Simulation summary

GaAl4P2N3 in C2 by r²SCAN+D3(BJ) (remark: doubtful: it includes the strain energy of another functional's geometry) -> ΔH_mix relative to GaAl4P5 (I-4) and GaAl4N5 (I-4) 182.8 meV/atom